Crystal	Symmetry	experiment	Method	Result
monoclinic Ag8 Ga1 La7 O16	Cm	-	B3LYP	ρ_calc 5.80 g/cm3; E_hull (compound itself excluded from the hull) 65 meV atom⁻¹
NaTmTe2	R-3m	-	r2SCAN+rVV10	ρ_calc 6.12 g/cm3; E_hull (compound itself excluded from the hull) -109 meV atom⁻¹
trigonal Cr1 S6 Ta2	P-31m	-	r2SCAN+rVV10	ρ_calc 5.76 g/cm3; E_hull (compound itself excluded from the hull) 13 meV atom⁻¹; energy of cohesion 5.43 eV/atom; electronic DOS g(EF) 0.25 per eV per atom
cubic Ca3 Sn1	Pm-3m	-	r²SCAN	ρ_calc 3.18 g/cm3; energy of cohesion 2.90 eV/atom; electronic DOS g(EF) 0.085 per eV per atom
SrCu2O2	I41/amd	density 5.51 g/cm³ (single crystal, direct density measurement)	r²SCAN	ρ_calc 5.61 g/cm3; E_hull (compound itself excluded from the hull) 28 meV atom⁻¹; energy of cohesion 4.57 eV/atom
Mg17Zn9NiO27	R3m	-	r²SCAN	ρ_calc 4.87 g/cm3; E_hull (compound itself excluded from the hull) 36 meV atom⁻¹; energy of cohesion 4.72 eV/atom
Ba2Mg3Si4	C2/m	-	r²SCAN	ρ_calc 3.41 g/cm3; E_hull (compound itself excluded from the hull) 66 meV atom⁻¹; energy of cohesion 3.45 eV/atom; electronic DOS g(EF) 0.24 per eV per atom
monoclinic As8 Ga31 Ni1 Sb24	Cm	-	r2SCAN+rVV10	ρ_calc 5.58 g/cm3; E_hull (compound itself excluded from the hull) 38 meV atom⁻¹; energy of cohesion 3.21 eV/atom; electronic DOS g(EF) 0.11 per eV per atom
hexagonal Bi1 Sc2 Se1	P-6m2	-	r2SCAN+rVV10	ρ_calc 6.58 g/cm3; E_hull (compound itself excluded from the hull) 66 meV atom⁻¹; energy of cohesion 4.72 eV/atom; electronic DOS g(EF) 0.49 per eV per atom
tetragonal La1 Mn1 Si1	P4/nmm	-	r²SCAN	ρ_calc 5.54 g/cm3; E_hull (compound itself excluded from the hull) -43 meV atom⁻¹; energy of cohesion 4.55 eV/atom
tetragonal In1 Mo4 O6	P4/mbm	-	r²SCAN	ρ_calc 7.35 g/cm3; E_hull (compound itself excluded from the hull) -2 meV atom⁻¹; energy of cohesion 5.55 eV/atom; electronic DOS g(EF) 0.36 per eV per atom
MnSiO3	P21/c	density 3.819 g/cm³ (primitive clinopyroxene)	r2SCAN+U	ρ_calc 3.78 g/cm3